DFT results

Q: What does r²SCAN give for PmScNpO6 (P-31c)?
A: The distance to the next valence band of its spin is 0.00 eV and the distance to the valence top of the other spin is 0.66 eV.

Q: What does r²SCAN+U+rVV10 give for FeCuBr2Cl2 (C2)?
A: The distance to the next valence band of its spin is 0.01 eV.